HSE06 on r2SCAN geometries gives an O atom (bonded to 1 In and 2 Zn; 2.22 Å from the defect) at an O vacancy (charge +2; the missing O was bonded to 2 In and 2 Ga; nearest metals Ga at 2.3 Å, In at 2.3 Å, Ga at 2.6 Å, In at 2.6 Å and In at 3.4 Å) in amorphous In-Ga-Zn-O (In:Ga:Zn = 4:2:3) (remark: such values missed their lab check; a learned potential made the glass; the sign means little, as η is near 1) an electric quadrupole coupling constant C_Q of the O-17 nucleus of -4.58 MHz.
DFT (r2SCAN) predicts that GaN (wurtzite), Sc content 25% of all cation sites, adjacent basal planes filled in turn by Sc (stress-free Ga$_{36}$Sc$_{12}$N$_{48}$ supercell, coherent polarization reversal via the layered hexagonal structure) (remark: not checked against measurements) has an energy barrier for polarization reversal of 324.2 meV per formula unit and a total energy change on polarization reversal with the dopant configuration frozen of 0.0 meV per formula unit.
DFT (r2SCAN) predicts that an O atom (bonded to 2 In and 2 Zn; 2.65 Å from the defect) at interstitial H (charge -1; as H on metal; nearest metals In at 1.8 Å, Zn at 2.0 Å, Zn at 2.4 Å, Zn at 2.5 Å and In at 3.2 Å) in low-density amorphous InGaZnO$_4$ (5.24 g/cm³) (remark: such values missed their lab check; a learned potential made the glass; usually not the lowest form at this charge) has an electric quadrupole coupling constant C_Q of the O-17 nucleus of -1.98 MHz and an asymmetry η$_Q$ of the quadrupole coupling tensor of 0.85.
ωB97M-V without VV10//ωB97X-D3(BJ) gives gaseous Ru(CO)2(N2) (name: dicarbonyl(dinitrogen)ruthenium) a dipole moment μ of 3.80 D.
r2SCAN on HSE06 geometries gives Sb$_{\mathrm{Al}}$ in alpha-Al$_2$O$_3$ in R$\bar{3}$c (charge +1, spin 1/2, about C3 symmetry, nucleus: Al with 6 O at 1.83 to 2.00 Å, 3.47 Å from the atom with the most spin, mean of 3 alike) (remark: this charge is never the stable one; the isotropic part lacks core polarization) an a$_{iso}$(²⁷Al) of -2.04 MHz and a ²⁷Al anisotropic hyperfine constant b (A∥ = a + 2b) of 0.47 MHz.
hybrid DFT (HSE06) gives Ce-substituted HfO$_2$ with the tetragonal P42/nmc structure and an Ce cation fraction of 37.5% (zero external stress, random alloy modelled by one Hf$_{20}$Ce$_{12}$O$_{64}$ SQS) (remark: not checked against measurements; the tetragonal cell is distorted, and is tetragonal only on average) a mean optical dielectric constant of 4.87.
HSE06 ΔSCF on r2SCAN+rVV10 geometries predicts that a Si atom (in C3H9Si; bonded to 3 C, and to O of the surface) of the adsorbed product of the step O-H* + SiMe3(NMe2) → O-SiMe3* + HNMe2 on α-quartz SiO$_2$(0001) with a geminal silanol density of 9.7 nm⁻² (coverage = 0.70/nm2) (remark: not checked against measurements; the product may have lower forms) has a Si 2p3/2 core-electron binding energy shift (ΔCEBE) from Si attached to N and 3 C in an isolated Me3SiNMe2 molecule of 0.71 eV.
LAK on r2SCAN geometries gives an In atom (neighbours O at 2.07, 2.13, 2.13 and 2.18 Å; nearest metal Ga at 2.95 Å; 1.92 Å from the defect) at an O vacancy (charge +1; the missing O was bonded to 2 In and 1 Ga; nearest metals Ga at 1.7 Å, In at 1.9 Å, In at 2.7 Å, Ga at 3.1 Å and Ga at 3.2 Å) in amorphous In-Ga oxide (In:Ga = 1:1) (remark: not checked against measurements; a learned potential made the glass; the isotropic part lacks core polarization; this form is never the stable one in HSE06) a ¹¹⁵In hyperfine tensor average (A$_{xx}$ + A$_{yy}$ + A$_{zz}$)/3 of 1232 MHz, a principal value of A(¹¹⁵In) with the smallest magnitude of 1173 MHz, a principal value of A(¹¹⁵In) with the second-largest magnitude of 1173 MHz and a ¹¹⁵In A-tensor principal value (largest by absolute value) of 1351 MHz.
r2SCAN+rVV10 predicts that a free-standing (001) slab of polar orthorhombic (Pca21) Hf$_{0.5}$Zr$_{0.5}$O$_2$ with 12 cation layers (polar c axis, layer-by-layer Hf/Zr ordering, coverage of 2 H$_2$O on each face with 1 H⁺ relocated from the positive to the negative face, both per 26 Å²) (remark: not checked against measurements) has a (d_7,8 − d$_{bulk}$)/d$_{bulk}$ for cation planes numbered from the +P face of -0.1 %, a (d_8,9 − d$_{bulk}$)/d$_{bulk}$ for cation planes numbered from the +P face of -0.1 %, a (d_9,10 − d$_{bulk}$)/d$_{bulk}$ for cation planes numbered from the +P face of -0.1 %, a (d_10,11 − d$_{bulk}$)/d$_{bulk}$ for cation planes numbered from the +P face of 0.2 % and a (d_11,12 − d$_{bulk}$)/d$_{bulk}$ for cation planes numbered from the +P face of -0.5 %.
rev-vdW-DF2 gives the (102) surface of rhodium silicide RhSi in Pnma (outer planes as cut: Rh/Rh/Si/Rh at depths of 0.0/0.5/1.1/1.4 Å, axes: 5.6 × 3.1 × 6.4 Å) (remark: not checked against measurements) an electron work function of 4.57 eV.
DFT (r2SCAN) predicts that an O atom (of a hydroxyl; neighbours Ga at 1.86 Å (which has 4 O), Ga at 1.92 Å (6 O); H at 0.996 Å; 1.0 Å from the defect) at interstitial H (charge +1; as a hydroxyl; nearest metals Ga at 2.3 Å, Ga at 2.4 Å, Ga at 2.6 Å, Zn at 2.7 Å and In at 2.7 Å) in amorphous In-Ga-Zn-O (In:Ga:Zn = 2:2:1) (remark: such values missed their lab check; a learned potential made the glass) has an electric quadrupole coupling constant C_Q of the O-17 nucleus of 5.71 MHz and an asymmetry η$_Q$ of the quadrupole coupling tensor of 0.65.
rev-vdW-DF2 on r2SCAN+rVV10 geometries gives one Ne atom in organosilicate glass (SiCOH) with CH2 as a quarter of its bridges (modelled as Si32C16O48H32) (remark: not checked against measurements; the glass is a bond-switching model) an activation energy for permeation, from the gas phase to the top of the easiest path through the glass (median of 5 cells) of 0.33 eV and a migration barrier from the lowest-energy site to the highest saddle point on the most favorable path through the glass, median across 5 simulation cells of 0.41 eV.
HSE06 ΔSCF gives a Si atom (bonded to 4 Si at 2.33 to 2.34 Å; 2.6 Å from the defect's centre; 8.9 Å into the Si from the interface) at interstitial H (charge -1; 9.0 Å into the Si from the interface) in a stack of SiO$_2$/Si(001) under 1.5% biaxial compressive strain (remark: atoms' shifts narrowly missed their lab check; one small model of the interface; the frozen core made Si's shifts 12% too large in test molecules) a defect-induced shift in the Si 2p binding energy of the same atom of -0.59 eV.
DFT (PBEsol) gives randomly placed interstitial B atoms in Al in Fm-3m (5.8 per 100 lattice sites) a r.m.s. atomic displacement √⟨u²⟩ relative to the lattice sites of 0.09 Å, a largest principal strain against the perfect crystal at equal volume (in any cell, uncertain by up to 2 points) of 0.6 % and a mean number of aluminum neighbours around an interstitial of 6.
ωB97M-V/SMD//B3LYP-D4 gives the first intermediate in the aqueous cleavage of the Si-O bond of SiF3-OSiH3 (a cluster model of SiO2) by water (helped by F⁻) (3 further explicit waters, etchant at 1 mol/L, associative path; at this point: adduct) a WBI of the Si–O bond to the leaving group of 0.69, an intrinsic atomic orbital partial charge on the central silicon atom of 2.04 e and a net atomic charge of the leaving O from IAO population analysis of -1.03 e.
rev-vdW-DF2 predicts that a 180°-twisted (antiparallel) HfSe$_2$ bilayer whose stacking slides from AbC AcB to AbC BaC (stacking listed bottom to top, anions in uppercase) (remark: not checked against measurements; sensitive to the choice of valence shells) has a shear domain-wall energy per unit length in the FK model of 0.644 eV/nm, a tensile domain wall energy (Frenkel-Kontorova model) of 1.007 eV/nm and a tensile DW width (FK model) of 6.96 nm.